Q: What does r2SCAN give for Na2TcF7 (C2/c)?
A: The Tc 4d orbital occupancy per atom is 4.2, the normalized first moment of the occupied Tc 4d projected density of states about the VBM is -4.48 eV, the F 2p orbital occupancy per atom is 5.6 and the normalized first moment of the occupied F 2p projected density of states about the VBM is -3.69 eV.

Task: estimate the r2SCAN result for Y4GaSnN (Cmcm).
Answer: shortest Y–N distance 2.32 Å, shortest Y–Ga distance 3.08 Å and shortest Y–Sn distance 3.11 Å

Q: What does r2SCAN give for In2Mg2Ca (#139)?
A: The imaginary part of the dielectric constant due to interband transitions at 0.5 eV is 20, the imaginary part of the dielectric constant due to interband transitions at 0.75 eV is 15, the imaginary part of the dielectric constant due to interband transitions at 1 eV is 12, the imaginary part of the dielectric constant due to interband transitions at 1.25 eV is 24, the imaginary part of the dielectric constant due to interband transitions at 1.5 eV is 32 and the imaginary part of the dielectric constant due to interband transitions at 2 eV is 15.

Q: What does HSE06 give for Be2EuP2 (#164)?
A: The calculated band gap in one spin channel is 1.32 eV.

Task: estimate the r²SCAN+U shifted to the HSE06 gap result for UBa2O4 (#55).
Answer: calculated absorption threshold measured from the band-gap energy 0.15 eV, direct optical absorption onset E_onset at 10 μm⁻¹ 3.09 eV, α_direct at λ = 589 nm 1.9 per μm and ideal PCE at 0.5 μm absorber thickness (direct transitions only) 21.4 %

Task: estimate the r2SCAN result for LaNi12 (I4/mmm).
Answer: bulk resistivity times mean free path along the axis where the product is largest 15.4 ×10⁻¹⁶ Ω m² and degree of transport spin polarisation 73 %

Task: estimate the r2SCAN result for Zn2Cu3La2 (#12).
Answer: Re(ε) at 633 nm -8.6 and imaginary part of the relative permittivity at 633 nm 15

Q: What does r2SCAN give for PbRb3F6 (#14)?
A: The total magnetic moment per atom is 0.00 μB per atom.